r2SCAN run on PtSi (P213) finished: calculated Eg = 0.0 eV [lab value: PtSi (B31, Pnma): band gap 0 eV (a metal, no gap)]
PBEsol run on tetragonal Mo₃Si₄ (I4/mmm), wavelength: 1550, thickness: 10 finished: solar absorptance αs (flat surface) = 48 %, daylight transmittance at a film thickness of 10 nm = 20 %, width of the photon-energy interval showing hyperbolic behaviour = 0.00 eV, reflectance difference between polarizations at 1550 nm = 4 points
PBE run on cubic LiRuAl₂ (Fm-3m) finished: magnetic moment = 0.0 Bohr magnetons per atom
r²SCAN+rVV10, averaged at 300 K run on orthorhombic Zr₂I₃Br (Pmn2₁) finished: average hole effective mass = 0.93 m_e